BiAsO₃ (Pna2₁, orthorhombic) | r²SCAN+D4 (remark: without LO-TO splitting) | top zone-centre optical mode: 739 cm^-1
Ga₂ZnN₂ (R3̄m, rhombohedral) | DFT-r2SCAN | density: 6.61 g cm⁻³ | crystal binding energy relative to isolated atoms: 3.51 eV atom⁻¹
GaCaC₃ (Pmmm, orthorhombic) | DFT-r2SCAN | density: 3.43 g cm⁻³ | ΔE vs. competing phases: 320 meV atom⁻¹ | crystal binding energy relative to isolated atoms: 5.52 eV atom⁻¹ | N(EF): 0.23 per eV per atom
Cs2OTe2 (Cc) | r²SCAN+rVV10 | computed bandgap energy: 1.38 eV
Zr4Mo4Re3Ru (P3m1) | DFT-r2SCAN | E_f: -0.26 eV atom⁻¹
ordered SnAs₁.₅P₀.₅ (Imm2, orthorhombic) | DFT-HSE06 | computed bandgap energy: 1.41 eV
HgBa₂S₃ (Pnma, orthorhombic) | DFT-r2SCAN | E_f: -1.73 eV atom⁻¹
TiLi₂S₃ (R3̄, rhombohedral) | DFT-HSE06 | low-frequency dielectric constant: 40.7
LuPt2Ga2 (P-3m1), (01-11) surface | DFT-r2SCAN | electron work function: 3.85 eV
Pd₂CsP₂(103) (I4/mmm, tetragonal) | DFT-r2SCAN | surface energy: 0.44 J/m^2
TaAgI₆ (R3̄, rhombohedral) | r²SCAN+rVV10 | magnetization M: 0.00 μB per atom
NiBaF₆ (R3̄m, rhombohedral) | r²SCAN+rVV10 | E_f: -2.82 eV atom⁻¹
Ni₂K₅O₄F (P4/nmm, tetragonal) | r²SCAN+U | B0: 34 GPa
ordered Ga₀.₂₅Al₀.₇₅N (P3m1, trigonal) | DFT-HSE06 | phonon thermal conductivity along a at room temperature from the BTE with HSE06 force constants: 196.38 W/m-K | lattice thermal conductivity along the b axis at room temperature from the Boltzmann transport equation with HSE06: 196.38 W/m-K | HSE06 κph(300 K) along the crystallographic c axis from the Peierls–Boltzmann equation: 87.44 W/m-K | Λ at κ_cum/κL = 0.5 (HSE06 phonon BTE, 300 K): 281.5 nm | directionally averaged lattice thermal conductivity κL of the isotopically pure crystal at room temperature from the HSE06 phonon BTE: 166.50 W/m-K | fraction of the scattering of heat-carrying phonons arising from four-phonon (4ph) processes in an HSE06 Boltzmann transport calculation at room temperature: 2.0 %
CdP₂ (Pna2₁, orthorhombic) | DFT-r2SCAN | density: 4.13 g cm⁻³ | ΔE vs. competing phases: -45 meV atom⁻¹ | crystal binding energy relative to isolated atoms: 2.82 eV atom⁻¹; vs experiment: density 4.19 g/cm³ (α, single crystal, directly measured density)
InPdZrLi (F4̄3m, cubic) | DFT-r2SCAN | magnetization M: 0.00 μB per atom